Computed values

DFT-r2SCAN predicts that Ir<sub>10</sub>B (P3m1) has a net magnetization of 0.00 μ_B/atom.
DFT-PBE predicts that MgSc2O4 (R3m) has a volume per atom of 12.4 Å3/atom.
DFT-HSE06 predicts that Ca3N2 (R-3c) has a calculated smallest direct band-gap energy E<sub>g</sub>,dir of 1.86 eV. Measurements on Ca3N2 (α, anti-bixbyite, Ia-3) find a band gap of 1.55 eV.
DFT-r2SCAN gives NiPdHg<sub>4</sub> (P4/mmm) a net magnetization of 0.00 μ_B/atom.